Simulation summary

formula  symmetry  functional  elastic stiffness constant C44 [GPa]  ν (Hill average)  v_L (polycrystal) [km/s]  polycrystalline transverse sound velocity [km/s]  elastic-constant Debye temperature T_D [K]
tantalum nickel arsenide (TaNiAs)  P6_3/mmc  PET-OMat-S (machine-learned potential)  70.13  0.372  4.650  2.099  287.0